Experimentally, undoped GaS (P63/mmc) has a band gap of 2.5 eV. An iridium dopant on a sulfur site in β-GaS (space group P6<sub>3</sub>/mmc) (substituted fraction x = 1/16) was studied in DFT (LDA), where its calculated width of the largest electronic gap close to E<sub>F</sub> equals 0.622 eV and its calculated HOMO-LUMO energy gap ΔE<sub>HL</sub> equals 0.000 eV.
PdLa<sub>3</sub>Ge<sub>3</sub> (space group Imm2) was studied in DFT (r2SCAN), where its volume equals 25.6 Å3/atom.
Within DFT (r2SCAN), a neutral vacancy on the zirconium sublattice in SnZrS<sub>3</sub>Se (space group C2/m) (24 atoms/cell) is found to have an average outward breathing displacement of the defect's nearest neighbours of -0.274 Å and a max. displacement of host atoms of 1.028 Å.
The (10-10) facet of Bi<sub>2</sub>SrLi<sub>4</sub> (space group R-3m) (6.9 Å thick) was studied in DFT-PBEsol, where its average nearest-neighbor distance ⟨d<sub>NN</sub>⟩ equals 2.790 Å, its slab thickness between the outermost nuclei equals 7.026 Å and its shortest interatomic distance d<sub>min</sub> equals 2.619 Å.
Within r²SCAN+SOC, the (10-10) surface of Y3RhIn2Al3 (space group P-62m) (12.3 Å film) is found to have a surface formation energy of 1.24 J m⁻².
Within DFT-PBEsol, NiIrO<sub>4</sub> (space group P2/c) is found to have an average DOS within approximately ±0.4 eV of the Fermi level of 0.694 states/eV per atom, a spin polarization around the Fermi energy of 2.44 % and a maximum local spin moment of 0.269 μ_B.
Within DFT (LDA), Sn3Ge2Si (space group Cm) is found to have an average DOS within approximately ±0.2 eV of the Fermi level of 0.026 states/eV per atom.
Within DFT (r2SCAN), Sr2ZnP2 (space group Ibam) is found to have a ΔE<sub>f</sub> of -1.11 eV/atom.
Within hybrid DFT (HSE06), In<sub>5</sub>Te<sub>2</sub>Se<sub>2</sub>S (space group R3m) (remark: doubtful: it includes the strain energy of another functional's geometry) is found to have a ΔE<sub>f</sub> of -0.39 eV/atom.
S substituting for Se (6-fold site) in Sb10Se3 (space group R-3m) (1 in 12) was studied in rVV10, where its substitution energy equals -0.12 eV.
A neutral vacancy on the cobalt sublattice in CoFe<sub>2</sub> (space group I4/mmm) (cobalt-rich, 27 atoms/cell) was studied in DFT (r2SCAN), where its energy of formation equals 2.33 eV.
Within DFT (r2SCAN), Al<sub>6</sub>WNb (space group C2/m) is found to have a lattice parameter a of 9.214 Å, a b-axis length of 3.852 Å and a unit-cell parameter c of 7.550 Å.